| crystal | symmetry | method | result |
|---|---|---|---|
| ordered Zr0.25Hf0.75C | Cmmm | DFT-HSE06 | density of states within about 0.2 eV of the Fermi level 0.096 states/eV per atom |
| LaIr3Pt2 | P6/mmm | DFT-HSE06 | density of states within about 0.2 eV of the Fermi level 0.539 states/eV per atom; shear modulus (Hill average) 103.9 GPa; Young's modulus (Hill average) 270.9 GPa; elastic constant C11 341.1 GPa; elastic constant C12 177.5 GPa; elastic constant C13 148.6 GPa |